Formula; Case; Method; Remark; Result
a free-standing (111) film of 4 cation layers cut from brookite (Pbca) TiO2; indexed on a 9.2 × 5.4 × 5.1 Å cell, with 7 H2O taken up on each face per 74 Å² cell; PBEsol on r²SCAN+rVV10 geometries; the same calculation in r2SCAN+rVV10 missed its lab check; "surface energy (mean of both faces, relative to the crystal and free H2O at 0 K) -0.54 J m-2; adsorption energy per H2O relative to the bare film (negative if favorable) -0.943 eV"
freestanding (110)-oriented monoclinic Hf0.5Zr0.5O2 (P21/c) thin film with a thickness of 8 cation layers; Hf and Zr on alternating planes, each surface covered with 1 NH3 per 38 Å² cell; LDA on r²SCAN+rVV10 geometries; not checked against measurements; "surface energy (mean of both faces, relative to the crystal and free NH3 at 0 K) 0.88 J m-2; ΔE vs. bulk m-phase (P21/c) and free NH3 at 0 K 261.8 meV per cation; energy of the uncleaved crystal above the bulk monoclinic phase (space group P21/c) 0.3 meV per cation; adsorption energy per NH3 relative to the bare film (negative if favorable) -1.816 eV"
vacuum-separated ZrO2 (211) slab containing 5 cation planes and constructed from the antipolar orthorhombic structure (space group Pbca); Miller indices referred to a 10.1 × 5.3 × 5.1 Å cell, NH substituted for O, 4 per 91 Å² surface cell on each side; r²SCAN+rVV10; not checked against measurements; "surface energy (mean of both faces, relative to the crystal and free NH3 and H2O at 0 K) 2.24 J m-2; excess energy over the bulk monoclinic (P21/c) polymorph and free NH3 and H2O molecules at 0 K 658.0 meV per cation; energy of the uncleaved crystal above the bulk monoclinic phase (space group P21/c) 21.0 meV per cation; reaction energy ΔE per replacement of O with NH on the pristine film, consuming NH3 and releasing H2O (negative if favourable) 1.075 eV"